r²SCAN+rVV10 predicts that chalcopyrite-type LiPN2 has a volumetric mass density of 2.97 g/cm3, an energy above the convex hull of competing phases of -216 meV per atom and an atomization energy per atom of 4.70 eV/atom.